DFT results

## sulvanite Cu3NbS4 (P-43m)
r2SCAN results
formation energy: -0.71 eV atom⁻¹

## CuAl0.875In0.125Se2 (I-42d), random alloy
r2SCAN results
formation energy: -0.73 eV atom⁻¹

## Tl3TcF7 (thallium technetium fluoride) (Cm)
r2SCAN+rVV10 results
formation energy: -2.23 eV atom⁻¹

## orthorhombic SnTi3
r2SCAN results
formation energy: -0.34 eV atom⁻¹

## MoxRh1−xO2 (x = 0.5) (P42/mnm), randomly mixed alloy
r2SCAN+U results
formation energy: -1.58 eV atom⁻¹

## BaSrTa2O7 (barium strontium tantalum oxide) (Immm)
r2SCAN results
formation energy: -3.33 eV atom⁻¹

## LaYxPd1−xO3 (x = 0.75) (Pnma), randomly mixed alloy
r2SCAN results
formation energy: -3.33 eV atom⁻¹

## Ba5NbTa3O15 (P-3m1), randomly mixed alloy
r2SCAN results
formation energy: -3.29 eV atom⁻¹

## Ge2La6S14Zn (P3)
r2SCAN results
formation energy: -1.87 eV atom⁻¹

## Sr3Au8Ge3 (strontium gold germanide) (Pnnm)
r2SCAN results
formation energy: -0.55 eV atom⁻¹

## Al3CoC3 (R-3m), randomly mixed alloy
r2SCAN results
formation energy: 0.11 eV atom⁻¹

## BaSrIrGe (R3m)
r2SCAN+rVV10 results
formation energy: -0.50 eV atom⁻¹

## YVxFe1−xO3 (x = 0.75) (Pnma), randomly mixed alloy
r2SCAN+U results
formation energy: -3.18 eV atom⁻¹

## Ba2Sn0.389Zr0.611O4 (I4/mmm), randomly mixed alloy
r2SCAN results
formation energy: -3.08 eV atom⁻¹

## Mn5Si2.25Ge0.75 (P63/mcm), randomly mixed alloy
r2SCAN results
formation energy: -0.33 eV atom⁻¹

## IScTe (Pmmn)
r2SCAN+rVV10 results
formation energy: -1.43 eV atom⁻¹